With PBEsol, we obtain for randomly distributed Ar_Ta substitutional defects in Ta (space group No. 229) (6.0 per 100 lattice sites) (remark: many defects may have changed form on relaxing) a typical nearest-neighbor distance d(Ar–Ar) of 3.34 Å, a typical shortest Ar–Ta distance for each Ar atom of 2.59 Å and a typical nearest-neighbor distance d(Ta–Ta) of 2.77 Å.